Calculated properties

- C3H12GaN (R3m, rhombohedral): r²SCAN+D4 hole mass (harmonic mean over directions) 2.097 m_e
- ordered RuAs1.5P0.5 (Pm, monoclinic): WC hole mass (harmonic mean over directions) 0.261 m_e
- Rb2CdTiO4 (I-4, tetragonal): r²SCAN (remark: doubtful) hole mass (harmonic mean over directions) 3.551 m_e
- CsRhSe2 (R-3m, rhombohedral): v2-sregTM hole mass (harmonic mean over directions) 1.062 m_e
- Zn7STe6 (I-4m2): r²SCAN hole mass (harmonic mean over directions) 0.257 m_e
- PbMg2SeTe2 (Cm, monoclinic), lattice parameters set to PbCd2SeTe2 values: PBEsol hole mass (harmonic mean over directions) 0.681 m_e
- X2-Y2SiO5 (C2/c), +1.5% biaxial strain in the (010) plane, other dimensions held: r²SCAN (remark: doubtful) hole mass (harmonic mean over directions) 1.977 m_e
- α-B (R-3m), +0.8% uniaxial strain along [11-20]: PBEsol hole mass (harmonic mean over directions) 0.281 m_e, energy relative to the unstrained cell 0.404 meV/atom, uniaxial stress, positive in tension 3.354 GPa; vs lab value: unstrained B (β-rhombohedral, R-3m): hole mass = 1.8 m_e
- Ca3HfTiMnO9 (P3m1): r²SCAN hole mass (harmonic mean over directions) 1.251 m_e, largest spin moment on one atom 2.746 μB
- MgCl2, sheet, +0.5% biaxial strain in its plane: r²SCAN hole mass (harmonic mean over directions) 1.005 m_e, energy relative to the unstrained cell 0.132 meV/atom, mean in-plane stress, positive in tension 0.268 N/m
- MgZn5Se2Te4 (P3m1, trigonal): AM05 hole mass (harmonic mean over directions) 0.291 m_e
- C12H16NiO2Se8 (P-1): rVV10 (remark: doubtful: the gap is so narrow that the bands may be inverted) hole mass (harmonic mean over directions) 2.030 m_e